Simulation summary

r2SCAN run on B2 Ge1 O8 Tb2 in Pbcn finished: stiffness coefficient c11 = 341 GPa, stiffness coefficient c12 = 119 GPa, stiffness coefficient c13 = 94.9 GPa, stiffness coefficient c22 = 273 GPa, stiffness coefficient c23 = 87.6 GPa, stiffness coefficient c33 = 194 GPa